At the HISS level, the point defect Cd_Mg in tetragonal Au₃Ba₂MgZn₄ (P4̄m2, no. 115) (1 out of 4) shows a DOS near EF (about ±0.4 eV) of 0.440 states/eV per atom.
At the DFT (PBEsol) level, the point defect Mo_Cu (2-fold site) in paramelaconite (Cu₄O₃) (1 out of 16) (remark: doubtful: the cell isn't fully relaxed) shows a DOS near EF (about ±0.4 eV) of 0.520 states/eV per atom, a near-EF spin polarization of -3.17 %, a M_tot per cell of 2.325 μ_B and a highest spin magnetic moment among all atomic sites of 0.850 μ_B.
At the AM05 level, a neutral Al vacancy (site 3 of 4) in FeAl5 (P21/m) (36-atom cell) shows a DOS near EF (about ±0.4 eV) of 0.421 states/eV per atom.
According to OFR2, Mo substituting for Nb in Ta2NbSb (P42/mmc) (1 in 8) has a DOS near EF (about ±0.4 eV) of 0.475 states/eV per atom.
At the HISS level, the point defect Si_Ge in tetragonal Ge₂IrMgSr (I4̄m2, no. 119) (1 out of 10) shows a DOS near EF (about ±0.4 eV) of 0.428 states/eV per atom.
According to r2SCAN+rVV10, the point defect Pb_Al in cubic AlGeTa₆ (Pm3̄, no. 200) (1 out of 4) has a DOS near EF (about ±0.4 eV) of 0.945 states/eV per atom.
According to r2SCAN meta-GGA, the neutral point defect In_Bi (next to 8 Bi and 4 Ca) in tetragonal Bi₅Ca₂In (I4/mmm, no. 139) (32-atom simulation cell) has a DOS near EF (about ±0.4 eV) of 0.457 states/eV per atom.
At the HSE06 hybrid DFT level, the neutral point defect V_C (site 2 of 2) in rhombohedral CMoTi (R3m, no. 160) (24-atom simulation cell) shows a DOS near EF (about ±0.4 eV) of 0.493 states/eV per atom.
At the DFT-LDA level, NbPtSi (Pnma) shows a DOS near EF (about ±0.4 eV) of 0.580 states/eV per atom.
According to sX-LDA, the neutral point defect Hᵢ in orthorhombic Al₃Ca₄Si (Pmm2, no. 25) (32-atom simulation cell) has a DOS near EF (about ±0.4 eV) of 0.476 states/eV per atom.
According to r2SCAN meta-GGA, the point defect In_Re in orthorhombic Nb₂ReSe₈W (Pmm2, no. 25) (1 out of 4) has a DOS near EF (about ±0.4 eV) of 0.273 states/eV per atom, a near-EF spin polarization of -35.91 % and a highest spin magnetic moment among all atomic sites of 0.550 μ_B.
At the rVV10 level, Bi substituting for Se (site 3 of 4) in NbSn4S6Se4 (P3m1) (1 in 12) (remark: doubtful: the cells may differ in a second way, such as a distortion that only some of them made, so their differences needn't come from the stated change) shows a DOS near EF (about ±0.4 eV) of 0.253 states/eV per atom.
According to r2SCAN meta-GGA, the neutral point defect Oᵢ in trigonal K₃O₉Ta₂Ti (P3̄m1, no. 164) (30-atom simulation cell) has a DOS near EF (about ±0.4 eV) of 0.230 states/eV per atom.
According to DFT (PBEsol), As substituting for Si (8-fold site) in Sr3Si5 (P31m) (1 in 15) has a DOS near EF (about ±0.4 eV) of 0.343 states/eV per atom.
According to r2SCAN+SOC, the neutral point defect Zn_Ga (site 1 of 5) in tetragonal Ca₂Ga₇Zn (P4̄m2, no. 115) (30-atom simulation cell) has a DOS near EF (about ±0.4 eV) of 0.236 states/eV per atom.
According to optB88-vdW, tetragonal Al₂AuTi (P4/mmm, no. 123) has a DOS near EF (about ±0.4 eV) of 0.485 states/eV per atom.
At the BEEF-vdW level, the point defect Pd_Rh in tetragonal NbRh (P4/mmm, no. 123) (25% Pd-doped) shows a DOS near EF (about ±0.4 eV) of 0.855 states/eV per atom.
According to r2SCAN+SOC, LaMo2Si2C (P4/mmm) has a DOS near EF (about ±0.4 eV) of 0.469 states/eV per atom.
According to HSE06 hybrid DFT, the point defect Mo_Ta (site 4 of 5) in trigonal C₃NbTa₅ (P3m1, no. 156) (1 out of 20) has a DOS near EF (about ±0.4 eV) of 0.233 states/eV per atom.
According to r2SCAN meta-GGA, ZrTa5Ru8Ga2 (P2/m) has a DOS near EF (about ±0.4 eV) of 0.675 states/eV per atom and a mixing energy relative to Zr₃Ru₄Ga and Ta₃Ru₄Ga in the R3̄m structure of -5.817 meV atom⁻¹.
According to r2SCAN+SOC, the point defect Nb_Mo in rhombohedral MoNi₂Si₃ (R3m, no. 160) (1 out of 4) has a DOS near EF (about ±0.4 eV) of 0.410 states/eV per atom.
According to LAK, the neutral point defect Cᵢ in cubic Cu₇Rh (Fm3̄m, no. 225) (32-atom simulation cell) has a DOS near EF (about ±0.4 eV) of 0.341 states/eV per atom.
At the AM05 level, cubic Cu₆InO₈ (Fm3̄m, no. 225) shows a DOS near EF (about ±0.4 eV) of 0.455 states/eV per atom.
According to vdW-DF3-opt1, monoclinic CuLa₄O₇ (C2/m, no. 12) has a DOS near EF (about ±0.4 eV) of 0.061 states/eV per atom.
According to r2SCAN+rVV10, the point defect Ti_V (13-fold site) in a sheet of S₂V₃ (16.7% Ti-doped) has a DOS near EF (about ±0.4 eV) of 0.660 states/eV per atom.
At the r2SCAN meta-GGA level, hcp Pd (P63/mmc) shows a DOS near EF (about ±0.4 eV) of 1.859 states/eV per atom.
At the r2SCAN+SOC level, the point defect S_C (site 2 of 3) in monoclinic C₅Ta₂Zr₄ (C2/m, no. 12) (1 out of 15) shows a DOS near EF (about ±0.4 eV) of 0.282 states/eV per atom.
At the optPBE-vdW level, the point defect Al_Ga in rhombohedral GaPd₂RhSc₄ (R3̄m, no. 166) (1 out of 4) shows a DOS near EF (about ±0.4 eV) of 0.657 states/eV per atom.
At the AM05 level, the point defect As_Al in purple plague (Al₂Au) (1 out of 16) shows a DOS near EF (about ±0.4 eV) of 0.285 states/eV per atom.
According to DFT (PBEsol), rhombohedral Al₃Mo₂V₂ (R3̄m, no. 166) has a DOS near EF (about ±0.4 eV) of 0.603 states/eV per atom.
According to HSE06 hybrid DFT, a neutral B interstitial in LaAl4 (I4/mmm) (25-atom cell) has a DOS near EF (about ±0.4 eV) of 0.351 states/eV per atom.
At the HSEsol level, tetragonal AgAuHf (P4/nmm, no. 129) shows a DOS near EF (about ±0.4 eV) of 0.343 states/eV per atom.